Simulation summary

We ran r²SCAN+rVV10 on the reaction OMe* → O* + CH3* (ligand's decomposition on a metal; following MeOH → OMe* + H) on pristine Ir(111) surface (lateral cell area of 1.02 nm²) (remark: not checked against measurements) and found that its reaction energy ΔE is -0.28 eV and its E$_{rxn}$ to the product, at the best site located is -0.56 eV.

When the etch step ClF3(g) → ClF (near the surface, with no covalent bond to it) + F (held as an anion, near the surface but with no covalent bond to it) + F (on the site's own Si), with the surface's Si-Si parted (the first reaction of ClF3 near the Si-Si dimer bond of (*Si)2(*SiCl)SiCl) on Si(100)-(2×1), with one Cl on each dimer atom (1.18 nm² cell) is calculated with rev-vdW-DF2//r²SCAN+rVV10 (remark: not checked against measurements; the path was followed in a higher electronic state), the relative energy of the product (separated reactants = 0) is -0.61 eV.

When the reaction O-In(NMe2)2* + H2O → O-In(NMe2)(OH)* + HNMe2 (co-reactant's ligand exchange; following O-H* + In(NMe2)3 → O-In(NMe2)2* + HNMe2; the grafted In is bonded to one O and two OH of the surface) on hydroxylated β-Ga$_{2}$O$_{3}$(010) with a terminal-OH coverage of 5.8 per nm² and a bridging-OH coverage of 5.8 per nm² (lateral cell area of 1.37 nm²) is calculated with RPBE//r²SCAN+rVV10 (remark: not checked against measurements; other bonds change too), the reaction energy with both reactants and products at infinite separation is -0.35 eV and the desorption energy of the volatile product is 0.05 eV.

We ran RPBE//rev-vdW-DF2 on dissociation of adsorbed SiCl$_{2}$I into SiCl$_{2}$* and I* on Si-terminated Mo$_{5}$Si$_{3}$(110) (remark: not checked against measurements) and found that its energy of reaction with all species adsorbed separately is -1.58 eV.

We ran r²SCAN+rVV10 on the etch step (*N)2SiF2 + HF(g) + HF(g) → (*N)SiF3 + *NH + HF(g) (HF breaking the Si-N back bond, with a second HF as the proton's relay; once the site has reacted with 1 HF) on β-Si3N4(10-10) with 4.5 NH2 and 4.5 NH per nm² (1.32 nm² cell) (remark: not checked against measurements; other bonds change too) and found that its ΔE$_{r}$ for the most favorable site identified (isolated reactants → isolated products) is -1.26 eV.

We ran optB88-vdW//rev-vdW-DF2 on the reaction TaH(NH3)Cp2* → TaH(NH2)Cp2* + H* on N-terminated ε-TaN(10-11) (remark: this method puts whole depositions too far uphill; an adsorbate's ring lies on the surface, and has nearly left its metal) and found that its energy of reaction with all species adsorbed separately is -1.52 eV.

We ran optB88-vdW//rev-vdW-DF2 on the reaction Ru(chd)* → Ru(cyclo[CH2CHCHCHCHCH])* + H* on Al/Ru-terminated RuAl(110) (chd: 1,3-cyclohexadiene) (remark: this method puts whole depositions too far uphill; an adsorbate's ring lies on the surface, and has nearly left its metal) and found that its energy of reaction with all species adsorbed separately is -0.44 eV.

When the reaction SiH2CH3* → SiH(CH3)* + H* (decomposition of an adsorbed fragment; the group's H moves to a surface Ge atom that is bonded to its site, and its Si atom bonds to a surface Ge atom that is bonded to its site) at neighbouring atoms of two dimers in one row (Ge-SiH2CH3 and Ge-H) on otherwise bare Ge(001)-(2×1) (lateral cell area of 2.56 nm²) is calculated with HSE06-D3(BJ)//r²SCAN+rVV10 (remark: not checked against measurements; the reference surface relaxed to a lower form), the E$_{rxn}$ to the product, at the best site located is 0.04 eV.

When the elementary step N$_{2}$H$_{4}$* → NH$_{2}$NH* + H* on CH$_{2}$CHCHCH$_{2}$-covered Ru(0001) with 2.0 preadsorbed CH$_{2}$CHCHCH$_{2}$ per nm² (lateral cell area: 1.02 nm²) is calculated with rev-vdW-DF2 (remark: not checked against measurements), the energy of reaction with all species adsorbed separately is -0.78 eV.

We ran r²SCAN+rVV10//rev-vdW-DF2 on SiHI(a) → SiI(a) + H(a) on Ti$_{5}$Si$_{3}$(0001)-Si/Ti (remark: not checked against measurements; run without spin, with rev-vdW-DF2's change with spin added; the program warned about an electronic state) and found that its energy of reaction with all species adsorbed separately is -0.60 eV.

When the reaction Al(N(CH3)2)2I* → Al(N(CH3)2)I* + N(CH3)2* on Al/Cu-terminated θ-CuAl2(101) is calculated with r²SCAN+rVV10//rev-vdW-DF2 (remark: this method puts whole depositions too far uphill), the energy of reaction with all species adsorbed separately is 0.03 eV.

We ran RPBE//rev-vdW-DF2 on the reaction Al(C2H5)2(dmap)* → Al(C2H5)(dmap)* + C2H5* on Al-terminated NiAl(100) (dmap: 1-dimethylamino-2-propoxide) (remark: this method puts whole depositions too far uphill) and found that its energy of reaction with all species adsorbed separately is -0.97 eV.

When the step SiH$_{4}$* + F* -> SiH$_{3}$* + HF* on Si-terminated tetragonal MoSi$_{2}$(112) at 9.7 F per nm² precoverage (lateral cell area: 1.24 nm²) is calculated with optB88-vdW//rev-vdW-DF2 (remark: not checked against measurements; the surface itself rearranges; may include a further rebuilding of the surface), the energy of reaction with all species adsorbed separately is 0.99 eV.

When the ligand transfer F* + BF2Cl → Cl* + BF3, which hands Cl to a top Li atom (originally bonded to 5 F) on LiF(100) (A = 1.18 nm² per surface cell) is calculated with r²SCAN+rVV10 (remark: not checked against measurements; the product has a lower form), the energy of the separated products relative to the separated reactants is 1.35 eV and the energy to desorb the gaseous product is 1.05 eV.

When the reaction W(CO)6 → W(CO)5* + CO (neutral ligand's displacement) on hydroxylated ($\bar{1}$11) surface of monoclinic HfO$_{2}$, bearing 2.3 terminal and 2.3 bridging OH groups per square nanometre (lateral cell area of 1.31 nm²) is calculated with RPBE//r²SCAN+rVV10 (remark: not checked against measurements), the reaction energy with both reactants and products at infinite separation is 1.71 eV, the ΔE$_{rxn}$ from the separated reactants to the adsorbed products, prior to desorption is 1.93 eV and the desorption energy of the volatile product is -0.22 eV.

When the reaction Hf(CH3O)(MeCp)2(CH3)(NH2)* → Hf(CH3O)(MeCp)2(NH2)* + CH3* on Hf/N-terminated HfN(100) is calculated with r²SCAN+rVV10//rev-vdW-DF2 (remark: this method puts whole depositions too far uphill), the energy of reaction with all species adsorbed separately is -1.26 eV.